DFT results

We ran r2SCAN+rVV10 with HSE06 band edges on a magnesium atom occupying a scandium lattice site in rhombohedral Cs2LiScCl6 in R-3m (site 3a at 0 0 0) (remark: further charges may be stable) and found that its number of unpaired electrons in the 0 charge state is 1 and its number of unpaired electrons in the -1 charge state is 0.00.

We ran DFT (r2SCAN) on tetragonal Ir5Sn7 (211) in I4mm (terminated by Sn over IrSn) and found that its vacuum work function is 4.60 eV.

We ran hybrid DFT (HSE06) on the nitrogen–yttrium complex (N_O–Y_Ti) in anatase titanium dioxide in I41/amd and found that its pair binding energy (isolated defects minus complex) for Fermi energy at the conduction band edge is -0.43 eV and its pair binding energy (isolated defects minus complex) for neutral pair from neutral constituents is 1.50 eV.

We ran r2SCAN+rVV10 with HSE06 band edges on antisite tin on the silver sublattice in orthorhombic Ag2SnSe2S in Cmc21 (remark: further charges may be stable) and found that its number of unpaired electrons in the +2 charge state is 1 and its number of unpaired electrons in the +1 charge state is 0.00.

We ran r2SCAN with HSE06 band edges on antisite phosphorus on the silicon sublattice in triclinic SrSi7P10 in P1 (site 1a at 0.67 0.38 0.17) (remark: further charges may be stable) and found that its (+1/−1) charge transition level above the VBM is 1.15 eV and its (+1/−1) charge transition level below the CBM is 0.21 eV.

We ran DD-RSH-CAM on the oxygen vacancy in trigonal barium tetragermanate in P321 (site 6g at 0.25 0.51 0.33) (remark: further charges may be stable; The perfect crystal gains by a distortion that a defect or a carrier set off in another calculation, so it is probably unstable at 0 K, and these numbers are for the undistorted form) and found that its (+2/0) charge transition level above the VBM is 4.38 eV and its (+2/0) charge transition level below the CBM is 3.12 eV.

When orthorhombic ZrGeTeSe3 in Cmc21 is calculated with r2SCAN+rVV10, the monolayer electron affinity χ is 3.95 eV, the layer thickness z_max − z_min from atomic coordinates is 7.51 Å, the center-to-center distance between adjacent layers in the bulk is 7.69 Å and the closest interlayer contact distance is 3.48 Å.

When the (101) surface of CrH2 in I4/mmm (ending in H over Cr) is calculated with DFT (r2SCAN), the change in distance of the outermost H atoms from the slab midplane on relaxation is 0.16 Å.

We ran r2SCAN with HSE06 band edges on an oxygen atom occupying a phosphorus lattice site in monoclinic Sr3Al2P4 in C2/c (site 8f at 0.16 0.08 0.58) and found that its number of unpaired electrons in the +1 charge state is 0.00, its number of unpaired electrons in the 0 charge state is 1 and its number of unpaired electrons in the -1 charge state is 0.00.

We ran r2SCAN+rVV10 on Ni5GeSe2 in I4/mmm and found that its exfoliation energy is 30.0 meV/Å², its energy per atom required to isolate a layer from the bulk is 48 meV/atom, its single-layer electronic density of states at the Fermi energy is 0.44 per eV per atom, its single-layer work function Φ is 4.76 eV and its layer thickness z_max − z_min from atomic coordinates is 6.39 Å.

We ran PBE0 on Y on Al's site next to Y on Al's site in wurtzite AlN in P63mc and found that its pair binding energy (isolated defects minus complex) for Y_Al[0] + Y_Al[+1] ⇌ (Y_Al-Y_Al)[+1] is -0.08 eV and its pair binding energy (isolated defects minus complex) for Y_Al[0] + Y_Al[0] ⇌ (Y_Al-Y_Al)[0] is -0.14 eV.

We ran r2SCAN+rVV10 on trigonal cesium bismuth bromide (10-11) in P-3m1 (terminated by a half-occupied layer of Br over CsBr) and found that its change in distance of the outermost Br atoms from the slab midplane on relaxation is -0.32 Å.

When the neutral potassium vacancy in triclinic K6CuSi2O8 in P-1 (site 2i at 0.35 0.67 0.33, K-rich) is calculated with DFT (r2SCAN), the E_f (unrelaxed) is 3.62 eV and the total magnetic moment change ΔM is 1 μ_B.

When Cl on O's site in La2W2O9 in P-1 (site 2i at 0.23 0.82 0.09, in the growth that favours it most) is calculated with r2SCAN with HSE06 band edges (remark: further charges may be stable), the formation energy (charge +1, Fermi level at VBM) is -2.03 eV and the formation energy (charge 0, Fermi level at VBM) is 1.54 eV.

We ran r2SCAN with HSE06 band edges on a fluorine atom occupying an oxygen lattice site in orthorhombic cesium hydroxide in Pnma (in the growth that favours it most) (remark: further charges may be stable) and found that its ΔHf (EF = E_VBM + Eg/2) is 0.22 eV.

When a random solid solution of CaZr0.75Rh0.25O3 in Pnma is calculated with DFT (r2SCAN), the ΔEf is -3.16 eV per atom.

We ran DFT (r2SCAN) on a neutral Al vacancy in MgCuAl4 in Cmcm (site 4c at 0 0.57 0.25, Al-rich) and found that its ΔEf is 0.74 eV.

When the (101) surface of AgNb3O8 in Ibam (ending in half a plane of O over 2 O) is calculated with DFT (r2SCAN), the surface energy is 0.92 J m⁻².

When the oxygen vacancy in monoclinic K3NaTh2O6 in C2/c (site 8f at 0.15 0.27 0.65) is calculated with r2SCAN with HSE06 band edges (remark: further charges may be stable), the number of unpaired electrons in the +2 charge state is 0.00, the number of unpaired electrons in the +1 charge state is 1 and the number of unpaired electrons in the 0 charge state is 0.00.

When a random solid solution of Ba1.8Ca0.2CuO3 in Immm is calculated with DFT (r2SCAN), the heat of mixing is 20.8 meV/atom, the regular-solution coefficient of the mixing energy is 0.692 eV per shared site, the spin magnetisation per atom is 0.00 μB/atom, the ρ is 6.11 g cm⁻³ and the volume expansion relative to Vegard's rule is 0.5 %.

When a nitrogen atom occupying an oxygen lattice site in orthorhombic BaSbO(BO3) in Pnma (site 8d at 0.21 0.51 0.39) is calculated with r2SCAN with HSE06 band edges, the luminescence band width at 300 K for capture of an electron by the defect with charge 0 is 0.70 eV.

We ran r2SCAN+rVV10 on the neutral lanthanum vacancy in monoclinic LaBi3S6 in P21/m (La-rich) and found that its ΔEf is 8.62 eV.

We ran hybrid DFT (HSE06) on Al on Si's site next to interstitial Cu in alpha-quartz SiO2 in P3221 (remark: the host may rearrange around Al_Si–Cu_i(-2)) and found that its defect magnetic moment μ in the q = -2 state is 0 μ_B.

We ran r2SCAN with HSE06 band edges on hydrogen at an interstitial site in monoclinic Ca4Al2Si2O11 in C2 (in the growth that favours it most) and found that its ΔHf (EF = E_VBM + Eg/2) is 1.65 eV.